tungsten molybdenum sulfide (W<sub>2</sub>MoS<sub>6</sub>), free-standing 2D crystal, both in-plane lattice constants changed by -1%
functional: DFT (PBEsol)
VBM depth below vacuum: 5.8 eV

AlGaN2 (space group R3m)
functional: DFT (PBEsol)
volume: 11 Å3/atom